Relaxed structures from a DFT study of the reaction O-Mn(C5H5)* + H2O → O-Mn(OH)* + CpH (co-reactant's ligand exchange; following O-H* + MnCp2 → O-Mn(C5H5)* + CpH; the grafted Mn is bonded to one O and one OH of the surface) on α-cristobalite SiO2(101) with 4.9 single silanols per nm²

They can include metastable forms and reference structures, such as a clean host or a free molecule. Learned potentials proposed many of the starting structures, and made any amorphous part.

A slab (C5H20MnO64Si32, net moment 5 μB), relaxed in r2SCAN+rVV10 with the first 40 atoms held:
122
Lattice="12.8567 0 0 -2.0524 12.6918 0 0 0 25" pbc="T T F"
H 7.08 2.814 6
H 3.353 5.987 6
H -0.375 9.16 6
H 8.755 12.333 6
H 1.73 0.184 6.474
H 10.859 3.357 6.474
H 7.132 6.53 6.474
H 3.405 9.703 6.474
O 5.86 1.102 7.332
O 2.133 4.275 7.332
O 11.262 7.448 7.332
O 7.535 10.621 7.332
Si 6.589 2.542 7.355
Si 2.862 5.715 7.355
Si -0.866 8.888 7.355
Si 8.264 12.061 7.355
Si 2.254 0.294 7.843
O 9.266 0.518 7.774
Si 11.383 3.467 7.843
O 5.539 3.691 7.774
Si 7.656 6.64 7.843
O 1.812 6.864 7.774
Si 3.929 9.813 7.843
O 10.942 10.037 7.774
O 0 2.816 7.898
O 9.129 5.989 7.898
O 5.402 9.162 7.898
O 1.675 12.335 7.898
Si 5.232 0.017 8.345
O 2.383 1.84 8.29
Si 1.505 3.19 8.345
O 11.512 5.013 8.29
Si 10.634 6.363 8.345
O 7.785 8.186 8.29
Si 6.907 9.536 8.345
O 4.058 11.358 8.29
O 7.806 2.577 8.414
O 4.078 5.75 8.414
O 0.351 8.923 8.414
O 9.48 12.096 8.414
Si 9.106 1.721 8.849
O 10.407 2.677 8.864
Si 5.376 4.889 8.855
O 6.678 5.847 8.864
Si 1.651 8.068 8.86
O 2.957 9.018 8.862
Si 10.778 11.238 8.852
O -0.776 12.193 8.864
O 5.281 0.662 9.817
O 1.524 3.827 9.828
O 10.65 7.005 9.824
O 6.908 10.168 9.832
O 8.925 1.146 10.349
O 5.182 4.296 10.346
O 10.554 10.666 10.345
O 1.467 7.533 10.376
Si 4.557 0.395 11.229
O 0.043 2.188 11.247
O 9.156 5.368 11.234
O 1.727 11.674 11.162
Si 0.854 3.591 11.272
Si 9.965 6.772 11.26
O 5.462 8.52 11.284
Si 6.246 9.936 11.28
O 3.542 1.615 11.523
O -0.141 4.818 11.606
O 8.96 7.992 11.59
O 5.236 11.153 11.623
Si 9.396 1.384 11.879
Si 5.633 4.499 11.889
Si 1.911 7.759 11.922
Si 11.055 10.875 11.871
O 7.115 3.916 12.149
O -0.335 10.255 12.073
O 10.853 0.763 12.164
O 9.508 2.951 12.24
O 5.726 6.068 12.25
O 3.376 7.137 12.193
O -1.682 12.444 12.241
O 2.024 9.316 12.332
O 5.706 0.427 12.379
Si 12.407 1.132 12.383
O 2.009 3.576 12.407
Si 8.658 4.318 12.371
O 11.117 6.775 12.395
Si 4.935 7.464 12.408
O 7.411 9.975 12.404
Si 1.19 10.719 12.383
Si 3.325 2.682 12.724
Si -0.4 5.938 12.75
Si 8.736 9.108 12.744
Si 5.003 12.318 12.717
O 8.324 0.613 12.822
O 4.591 3.689 12.829
O 0.848 6.959 12.85
O 10.005 10.102 12.837
O 8.893 4.995 13.836
O 1.425 11.498 13.754
O -0.205 1.796 13.851
O 5.204 8.092 13.884
H 3.206 0.903 14.063
O 3.017 1.858 14.093
H 0.703 1.746 14.179
H 9.801 4.955 14.168
O -0.749 5.213 14.167
H 6.127 8.098 14.172
O 8.382 8.38 14.16
O 4.703 11.646 14.198
H -0.343 4.359 14.346
H 8.771 7.514 14.327
H 5.411 11.125 14.592
Mn 2.69 10.91 15.094
H 2.998 7.912 15.636
C 2.874 8.828 16.193
H 0.667 8.976 16.456
H 4.98 9.501 16.479
C 1.65 9.384 16.639
C 3.924 9.682 16.622
C 1.935 10.59 17.321
C 3.343 10.779 17.313
H 1.211 11.253 17.772
H 3.877 11.592 17.784

A slab (H16MnO65Si32, net moment 5 μB), relaxed in r2SCAN+rVV10 with the first 40 atoms held:
114
Lattice="12.8567 0 0 -2.0524 12.6918 0 0 0 25" pbc="T T F"
H 7.08 2.814 6
H 3.353 5.987 6
H -0.375 9.16 6
H 8.755 12.333 6
H 1.73 0.184 6.474
H 10.859 3.357 6.474
H 7.132 6.53 6.474
H 3.405 9.703 6.474
O 5.86 1.102 7.332
O 2.133 4.275 7.332
O 11.262 7.448 7.332
O 7.535 10.621 7.332
Si 6.589 2.542 7.355
Si 2.862 5.715 7.355
Si -0.866 8.888 7.355
Si 8.264 12.061 7.355
Si 2.254 0.295 7.843
O 9.267 0.518 7.774
Si 11.383 3.467 7.843
O 5.539 3.691 7.774
Si 7.656 6.64 7.843
O 1.812 6.864 7.774
Si 3.929 9.813 7.843
O 10.941 10.037 7.774
O 0 2.816 7.898
O 9.129 5.989 7.898
O 5.402 9.162 7.898
O 1.675 12.335 7.898
Si 5.232 0.017 8.345
O 2.383 1.84 8.29
Si 1.505 3.19 8.345
O 11.512 5.013 8.29
Si 10.634 6.363 8.345
O 7.785 8.186 8.29
Si 6.907 9.536 8.345
O 4.058 11.358 8.29
O 7.806 2.577 8.414
O 4.078 5.75 8.414
O 0.351 8.923 8.414
O 9.481 12.096 8.414
Si 9.106 1.72 8.849
Si 10.777 11.239 8.849
O 10.407 2.676 8.864
Si 5.375 4.888 8.853
O 6.679 5.843 8.865
Si 1.653 8.069 8.857
O 2.955 9.023 8.862
O -0.774 12.191 8.863
O 5.285 0.657 9.822
O 1.537 3.831 9.824
O 10.628 6.992 9.833
O 6.924 10.165 9.828
O 8.927 1.135 10.346
O 5.155 4.285 10.335
O 10.554 10.669 10.342
O 1.483 7.545 10.38
Si 4.578 0.383 11.238
O 0.063 2.184 11.231
O 1.742 11.662 11.166
Si 0.87 3.59 11.268
O 9.184 5.369 11.309
Si 9.982 6.779 11.298
O 5.51 8.487 11.287
Si 6.283 9.905 11.28
O 3.56 1.587 11.563
O -0.121 4.814 11.609
O 8.988 8.004 11.647
O 5.245 11.114 11.602
Si 9.417 1.367 11.872
Si 5.647 4.474 11.867
Si 1.952 7.734 11.921
Si 11.067 10.88 11.862
O -0.323 10.236 12.039
O 10.879 0.745 12.137
O 7.12 3.847 12.061
O 9.519 2.929 12.242
O 5.762 6.035 12.236
O 3.418 7.125 12.185
O -1.638 12.449 12.227
O 5.728 0.38 12.389
Si 12.429 1.128 12.364
O 2.028 3.568 12.4
Si 8.639 4.282 12.387
O 11.168 6.781 12.397
Si 4.99 7.438 12.425
O 2.061 9.302 12.36
O 7.445 9.985 12.395
Si 1.188 10.695 12.357
Si 3.341 2.684 12.737
Si 5.04 12.28 12.693
O 8.356 0.572 12.817
O 4.613 3.677 12.83
Si -0.366 5.929 12.763
Si 8.77 9.134 12.798
O 0.891 6.948 12.854
O 10.04 10.132 12.854
O -0.201 1.801 13.832
O 1.457 11.408 13.769
O 8.716 4.875 13.89
O 5.382 8.038 13.865
H 3.255 0.955 14.145
O 3.018 1.894 14.126
H 0.706 1.765 14.168
O -0.659 5.206 14.186
H 9.567 5.174 14.226
O 4.743 11.559 14.166
H -0.419 4.277 14.274
O 8.569 8.493 14.266
H 7.703 8.097 14.423
H 4.749 8.386 14.559
H 5.478 11.075 14.566
Mn 2.856 10.496 14.686
O 3.847 9.18 15.594
H 3.483 8.601 16.266

A slab (H16MnO65Si32, net moment 5 μB), relaxed in r2SCAN+rVV10 with the first 40 atoms held:
114
Lattice="12.8567 0 0 -2.0524 12.6918 0 0 0 25" pbc="T T F"
H 7.08 2.814 6
H 3.353 5.987 6
H -0.375 9.16 6
H 8.755 12.333 6
H 1.73 0.184 6.474
H 10.859 3.357 6.474
H 7.132 6.53 6.474
H 3.405 9.703 6.474
O 5.86 1.102 7.332
O 2.133 4.275 7.332
O 11.262 7.448 7.332
O 7.535 10.621 7.332
Si 6.589 2.542 7.355
Si 2.862 5.715 7.355
Si -0.866 8.888 7.355
Si 8.264 12.061 7.355
Si 2.254 0.295 7.843
O 9.267 0.518 7.774
Si 11.383 3.467 7.843
O 5.539 3.691 7.774
Si 7.656 6.64 7.843
O 1.812 6.864 7.774
Si 3.929 9.813 7.843
O 10.941 10.037 7.774
O 0 2.816 7.898
O 9.129 5.989 7.898
O 5.402 9.162 7.898
O 1.675 12.335 7.898
Si 5.232 0.017 8.345
O 2.383 1.84 8.29
Si 1.505 3.19 8.345
O 11.512 5.013 8.29
Si 10.634 6.363 8.345
O 7.785 8.186 8.29
Si 6.907 9.536 8.345
O 4.058 11.358 8.29
O 7.806 2.577 8.414
O 4.078 5.75 8.414
O 0.351 8.923 8.414
O 9.481 12.096 8.414
Si 9.107 1.72 8.849
O 10.407 2.676 8.865
Si 5.38 4.895 8.851
O 6.681 5.85 8.862
Si 1.649 8.063 8.852
O 2.952 9.02 8.862
Si 10.778 11.236 8.854
O -0.776 12.192 8.863
O 5.236 0.636 9.845
O 1.521 3.818 9.829
O 10.656 7.011 9.82
O 6.933 10.19 9.818
O 8.922 1.146 10.35
O 1.461 7.455 10.335
O 10.559 10.656 10.344
O 5.207 4.336 10.356
O 9.2 5.35 11.232
O 5.445 8.533 11.203
Si 6.254 9.931 11.249
Si 4.527 0.417 11.279
O 0.059 2.161 11.256
Si 0.848 3.577 11.273
Si 9.984 6.768 11.259
O 1.672 11.714 11.275
O 3.585 1.672 11.646
O -0.17 4.79 11.597
O 8.958 7.97 11.591
O 5.236 11.144 11.59
Si 9.401 1.37 11.88
Si 5.676 4.574 11.889
Si 1.926 7.701 11.869
Si 11.057 10.844 11.876
O 3.402 7.091 12.128
O -0.347 10.196 12.082
O 10.857 0.743 12.153
O 7.139 3.95 12.158
O 2.044 9.267 12.194
O -1.676 12.413 12.248
O 9.511 2.933 12.256
O 5.803 6.143 12.255
O 5.694 0.391 12.439
Si 12.415 1.102 12.386
O 1.997 3.599 12.407
Si 8.691 4.318 12.379
O 11.14 6.784 12.389
Si 4.938 7.502 12.356
O 7.398 9.947 12.389
Si 1.184 10.629 12.414
Si -0.392 5.921 12.738
Si 8.725 9.086 12.744
Si 5.025 12.276 12.712
O 8.315 0.602 12.817
Si 3.354 2.804 12.799
O 4.61 3.824 12.838
O 0.881 6.911 12.823
O 9.988 10.086 12.833
O 8.938 4.997 13.84
O 5.162 8.232 13.802
O -0.214 1.763 13.857
O 1.415 11.212 13.865
H 0.672 1.68 14.231
O 3.097 2.141 14.242
H 9.852 4.968 14.16
O -0.754 5.21 14.16
H 6.063 8.175 14.152
O 8.361 8.36 14.155
H 4.884 10.618 14.239
O 4.717 11.57 14.175
H 8.745 7.492 14.323
H -0.311 4.382 14.371
Mn 2.596 12.385 14.727
H 3.854 2.041 14.897
O 4.978 1.254 15.723
H 5.821 1.599 16.018

A slab (H16MnO65Si32, net moment 5 μB), relaxed in r2SCAN+rVV10 with the first 40 atoms held:
114
Lattice="12.8567 0 0 -2.0524 12.6918 0 0 0 25" pbc="T T F"
H 7.08 2.814 6
H 3.353 5.987 6
H -0.375 9.16 6
H 8.755 12.333 6
H 1.73 0.184 6.474
H 10.859 3.357 6.474
H 7.132 6.53 6.474
H 3.405 9.703 6.474
O 5.86 1.102 7.332
O 2.133 4.275 7.332
O 11.262 7.448 7.332
O 7.535 10.621 7.332
Si 6.589 2.542 7.355
Si 2.862 5.715 7.355
Si -0.866 8.888 7.355
Si 8.264 12.061 7.355
Si 2.254 0.294 7.843
O 9.266 0.518 7.774
Si 11.383 3.467 7.843
O 5.539 3.691 7.774
Si 7.656 6.64 7.843
O 1.812 6.864 7.774
Si 3.929 9.813 7.843
O 10.942 10.037 7.774
O 0 2.816 7.898
O 9.129 5.989 7.898
O 5.402 9.162 7.898
O 1.675 12.335 7.898
Si 5.232 0.017 8.345
O 2.383 1.84 8.29
Si 1.505 3.19 8.345
O 11.512 5.013 8.29
Si 10.634 6.363 8.345
O 7.785 8.186 8.29
Si 6.907 9.536 8.345
O 4.058 11.358 8.29
O 7.806 2.577 8.414
O 4.078 5.75 8.414
O 0.351 8.923 8.414
O 9.48 12.096 8.414
Si 9.108 1.72 8.85
O 10.407 2.676 8.865
Si 5.379 4.895 8.852
O 6.681 5.85 8.862
Si 1.649 8.063 8.852
O 2.952 9.02 8.862
Si 10.778 11.236 8.854
O -0.776 12.192 8.863
O 5.234 0.637 9.845
O 1.519 3.823 9.827
O 10.654 7.011 9.82
O 6.935 10.191 9.818
O 1.461 7.454 10.335
O 10.56 10.656 10.344
O 8.926 1.144 10.351
O 5.206 4.338 10.358
O 9.195 5.356 11.236
O 5.445 8.535 11.202
Si 6.254 9.933 11.248
Si 4.526 0.423 11.28
O 0.059 2.167 11.255
Si 0.846 3.585 11.269
Si 9.981 6.773 11.26
O 1.669 11.721 11.28
O 3.586 1.678 11.65
O -0.174 4.797 11.593
O 8.959 7.977 11.591
O 5.236 11.147 11.585
Si 9.404 1.373 11.881
Si 5.673 4.576 11.892
Si 1.926 7.703 11.868
Si 11.058 10.849 11.876
O 3.401 7.094 12.13
O -0.347 10.2 12.088
O 10.86 0.75 12.161
O 7.137 3.952 12.162
O 2.044 9.27 12.187
O -1.674 12.418 12.243
O 9.509 2.936 12.253
O 5.802 6.146 12.257
O 5.697 0.395 12.438
Si 12.419 1.109 12.387
O 1.997 3.612 12.401
Si 8.688 4.321 12.381
O 11.138 6.789 12.39
Si 4.937 7.504 12.356
O 7.396 9.951 12.39
Si 1.186 10.631 12.416
Si -0.394 5.926 12.737
Si 8.725 9.093 12.744
Si 5.027 12.278 12.707
O 8.317 0.603 12.817
Si 3.348 2.812 12.8
O 4.609 3.827 12.842
O 0.879 6.916 12.823
O 9.987 10.094 12.834
O 8.937 4.994 13.845
O 5.162 8.237 13.802
O -0.202 1.768 13.857
O 1.424 11.205 13.869
H 0.692 1.699 14.219
O 3.071 2.155 14.242
H 9.852 4.966 14.162
O -0.754 5.213 14.158
H 6.062 8.178 14.152
O 8.36 8.369 14.156
H 4.89 10.615 14.232
O 4.718 11.566 14.169
H 8.755 7.508 14.334
H -0.307 4.388 14.372
Mn 2.612 12.371 14.731
H 3.824 2.027 14.898
O 4.944 1.254 15.722
H 5.781 1.629 15.997
